DFT results

formula  symmetry  case  theory  remark  result
MoNiCu2  P4mm  (110) surface, 7.3 Å film  LDA  -  density of electronic states g(E) within roughly 0.2 eV on either side of the Fermi level 0.708 states/eV per atom
V3Ru2  P4/mmm, No. 123  (110) surface, d_slab = 6.3 Å  PBEsol  doubtful  density of electronic states g(E) within roughly 0.2 eV on either side of the Fermi level 1.156 states/eV per atom
TiPd3  I4/mmm  (100) surface, 9.7 Å film  r2SCAN  -  density of electronic states g(E) within roughly 0.2 eV on either side of the Fermi level 0.589 states/eV per atom
BaMg2Au  R3m, No. 160  -  HSE06  -  density of electronic states g(E) within roughly 0.2 eV on either side of the Fermi level 0.531 states/eV per atom; average Fermi velocity 5.988 10⁵ m/s